Ti3Ge (310) surface (I-4, #82); r2SCAN+rVV10; surface energy per unit area: 2.1 J m⁻²
Sr3V2O8 (strontium orthovanadate) (R-3m, #166); a search for hops corrected in HSE06 (with a learned potential, which alone relaxed some or all structures); HSE06 3D percolation barrier for interstitial H migration: 0.417 eV
Li3AgZn (R3m); r²SCAN; crystal density: 4.11 g/cm3; formation energy ΔEcp relative to the most competing phases: 14 meV atom⁻¹; cohesion energy: 1.97 eV per atom; density of states at the Fermi level: 0.35 per eV per atom
orthorhombic CrVO4 (Cmcm); r²SCAN; modulus of elasticity in shear: 64 GPa; tensile modulus: 160 GPa
C4N5S3 (P-1); HSE06; computed Eg^dir: 1.15 eV
Ca6Zn2O (P21/c); r²SCAN; modulus of elasticity in shear: 13 GPa; tensile modulus: 34 GPa
Rb3CaNb4(PO4)8 (P1, #1); PBEsol (remark: the magnetic order is undecided); maximum magnetic moment on an individual atom: 0.15 μB; magnetization: 0.02 T; spin polarization ratio at the Fermi energy (absolute value): 93 %
DyRhSi (Pnma, #62); r²SCAN; formation energy: -1.1 eV per atom